the (001) AuSb₂Sn₂ surface (space group C2/c) (film 13.0 angstroms in thickness) was studied in r²SCAN (remark: doubtful: it includes the strain energy of another functional's geometry), where its surface energy equals 0.26 J/m2.
Within GGA-PBEsol, InScZnO4 (space group R3m) is found to have a ΔH_f of -2.25 eV per atom.